Simulation summary

* MoTi2Ge6 [C222, no. 21], Hf_Ti center, 1/8 substitution: HSE (remark: doubtful: it includes the strain energy of another functional's geometry) substitution energy 0.10 eV
* IrMgGe [P-62m, no. 189], Ga_Ge center (next to 3 Ir and 6 Mg), 1/9 substitution: SevenNet-0 (machine-learned potential) substitution energy -0.05 eV
* Hf2PdAl3 [P63/mmc], Sn substituting for Al, 1 in 18: MACE-MPA-0 (machine-learned potential) substitution energy 0.84 eV
* Al3B5P5As3 [P3m1, no. 156], Hg_Al center (site 2 of 3), 1/9 substitution: r²SCAN+D3(BJ) substitution energy 2.05 eV
* Al3GaIn2P6 [Pm, no. 6], Sn_In center (site 2 of 2), 1/4 substitution: r²SCAN+D3(BJ) substitution energy 1.49 eV
* Ti5Si3 (pentatitanium trisilicide) [P63/mcm, no. 193], Pt_Si center, 1/12 substitution: HSE substitution energy 0.58 eV
* Zn5Se4Te [Cm], Fe substituting for Zn (next to 3 Se and 1 Te), 1 in 15: HSE substitution energy 0.45 eV
* Ca4SeTe3 [Cmmm, no. 65], I_Se center, 1/4 substitution: r²SCAN substitution energy 1.61 eV
* Sn2Pd3Mg2 [R3m, no. 160], Li_Pd center (site 2 of 3), 1/12 substitution: optB86b-vdW (remark: doubtful: it includes the strain energy of another functional's geometry) substitution energy 0.95 eV
* Ca2Ni3ZnSi4 [C222], Pd substituting for Ni (4-fold site), 1 in 9: LDA (remark: doubtful: it includes the strain energy of another functional's geometry) substitution energy -0.58 eV
* X1-lanthanum oxyorthosilicate, Ca_La center (8-fold site), 1/8 substitution: r²SCAN+rVV10 substitution energy 4.30 eV
* Ge3Si [P21/m, no. 11], As_Ge center (site 4 of 6), 1/24 substitution: r²SCAN+SOC substitution energy 0.52 eV
* Pd2TlSe3 [P-3m1], Ir substituting for Pd (6-fold site), 1 in 12: MS2 (remark: doubtful: it includes the strain energy of another functional's geometry) substitution energy 0.65 eV
* Sn4GaAg3Ba2 [P-4m2, no. 115], In_Ag center (4-fold site), 1/12 substitution: SG4 (remark: doubtful: it includes the strain energy of another functional's geometry) substitution energy -0.18 eV
* A15 triniobium aluminide, Ru_Nb center, 1/24 substitution: GGA-PBEsol substitution energy -0.80 eV
* ZnSr3N [R-3m, no. 166], Al_Zn center, 1/7 substitution: GGA-PBEsol substitution energy -0.12 eV